Calculated properties

Q: What does r²SCAN+rVV10 give for the reaction Si-N + HF → Si-F + H-N of one molecule with one Si-N bond in amorphous SiOCN with 11% H (modelled as Si40O40N18C10H14) (at one 1.75 Å bond picked for a low product, with the attacked Si bonded to 2 O and 2 N, and the leaving N to 3 Si at angles of 125° and 126° to the bond, in the product) (remark: the glass is a bond-switching model)?
A: The Bader charge of the attacked Si is 3.23 e, the Bader charge of the leaving N is -2.00 e, the Bader charge of the molecule's F is -0.84 e and the Bader charge of the transferred H is 0.47 e.

Task: estimate the HSE06 ΔSCF on r²SCAN+rVV10 geometries result for a C atom (in C4H10Al; bonded to 3 H and C; one of 2 alike) of reacted AlEt3 (split into C4H10Al (on Ge) and C2H5 (on Si)) on bare Si0.5Ge0.5(100), with buckled dimers (p(2×2)) (coverage 0.82 per nm²) (remark: its lab check passed, but had no case like this; one random arrangement of the alloy; other products may be lower).
Answer: core-level C 1s binding energy (from the vacuum level of the adsorbate-free surface, calibrated to one measured line) 289.42 eV

Q: What does HISS give for a Si-on-C antisite (Si_C) in 4H-SiC (on the quasi-cubic site of C, net spin 1 μB at charge +1 and 0 μB at charge 0) (remark: this method missed its lab check)?
A: The transition level above valence band (+1/0) is 0.45 eV and the transition level below conduction band (+1/0) is 3.23 eV.

Task: estimate the r²SCAN molecular dynamics result for one impact of a neutral 25 eV H atom on clean (110) surface of tungsten (incident along the normal, aimed at a point 0.1 Å from the highest W atom, on a line that passes 0.10 Å from W at the top and 1.48 Å from W 2.1 Å below the top, slab at 0 K, depths below the host's highest atom, negative above it) (remark: one trajectory, not a mean; leaves out the loss to the electrons, which may be larger).
Answer: depth of the projectile (at 5.3 fs) -1.79 Å and depth of the projectile (at 6.1 fs) -2.39 Å

Q: What does HSE06 on r²SCAN geometries give for an O atom (bonded to 1 In and 2 Zn; 3.61 Å from the defect) at interstitial H (charge +1; as a hydroxyl; nearest metals In at 2.5 Å, In at 2.6 Å, Zn at 2.7 Å, In at 2.8 Å and Zn at 2.8 Å) in amorphous phase of In-Ga-Zn-O with 1:1:2 cation stoichiometry (remark: such values missed their lab check; a learned potential made the glass)?
A: The quadrupole coupling C_Q of ¹⁷O is -2.65 MHz.

Q: What does PBE0-D3(BJ)//ωB97X-D3(BJ) give for the gas-phase reaction e + PdOBr → PdO + Br⁺ + 2e (remark: not checked against measurements)?
A: The thermochemical threshold energy at 0 K is 14.39 eV.

Task: estimate the ωB97X-D3(BJ) result for the precursor complex in the gas-phase ligand metathesis of IrF6 with AlH3 giving IrHF5 and AlH2F (quartet) (remark: a structure keeps a stray imaginary mode).
Answer: entropy at 298 K and 1 bar relative to the separated reactants -117.7 J/(mol K), F-Al distance (additional bond between the two reactants) 1.87 Å, F-Al Mayer bond order (additional bond between the two reactants) 0.57, total Hirshfeld charge on the first reactant's atoms -0.18 e and net spin population on the first reactant's atoms 2.03

Q: What does DFT-PBEsol give for antipolar orthorhombic (Pbca) Hf0.5Zr0.5O2 with Ti on 6.25% of the cation sites (clamped to the polar phase's (111) plane at -1% biaxial strain, in its own lowest orientation, one quasi-random Hf15Zr15Ti2O64 cell) (remark: not checked against measurements)?
A: The energy relative to the polar Pca21 film is -15.7 meV per formula unit.